Calculated properties

Calculations on YScMg2B2 (P-4m2) with DFT-r2SCAN yield a ρ_calc of 3.21 g/cm^3, a ΔE vs. competing phases of 390 meV/atom, a cohesive energy (E_coh) of 4.10 eV per atom and a total DOS at the Fermi energy of 0.02 per eV per atom.

Calculations on HfN2Zr (R-3m) with r2SCAN with the coupling to phonons yield an electronic specific heat coefficient γ calculated with r2SCAN of 5.48 mJ/(mol K²).

Calculations on MoS4W (P-6) with r2SCAN+rVV10 yield a ρ_calc of 5.99 g/cm^3, a ΔE vs. competing phases of 13 meV/atom and a cohesive energy (E_coh) of 5.39 eV per atom.

With DD-r2SCANH with spin-orbit coupling, we obtain for Ca3CdO4 (Pm-3m) a theoretical energy band gap of 3.71 eV.